Sc3TiN4 (201) surface (Cmmm, no. 65) by the study of adsorption in HSE06+D4 (starting from r2SCAN's structures) -> adsorption energy of O by HSE06+D4 0.27 eV
Cu2HgSnSe3S (Cm, no. 8), Al_i defect by the study of a defect (r2SCAN, against HSE06's band edges) -> defect's formation energy in mid-gap, under the growth that favours it 2.37 eV, interstitial's formation energy in mid-gap, from its element -0.02 eV
BeZnGe2As4 (I-4, no. 82) by r2SCAN -> density 5.10 g/cm³, energy above competing phases 9 meV/atom, cohesive energy 3.29 eV/atom
Ba2Y(BO3)2Cl (001) surface (P21/m, no. 11) by r2SCAN -> ionization potential 4.88 eV
cubic SrF2 (Fm-3m) by r2SCAN -> formation energy -4.24 eV/atom [observed: formation enthalpy = -288.89 kcal/mol]
dititanium carbide (R-3m, no. 166) by r2SCAN -> volume 13.2 Å³/atom
Pb3GeO5 (P21) by G0W0@r2SCAN -> calculated band gap by G0W0 3.81 eV
melilite-type Ca2Ga2GeO7 by HSE06 -> calculated least direct gap 4.93 eV
wurtzite-stannite Cu2MgSiS4 (120) surface by r2SCAN -> surface energy 0.35 J/m2
TaSb7F40 (1-10) surface (P-1, no. 2) by r2SCAN+rVV10 -> surface energy 0.16 J/m2
MnCo (210) surface (Pm-3m, no. 221) by r2SCAN -> work function 4.04 eV
Sc11Ir4In9 (Cmmm) by r2SCAN+rVV10 -> calculated band gap 0.00 eV